Calculated properties

## LuPd3 (Pm-3m)
GGA-PBE results
bulk modulus: 134 GPa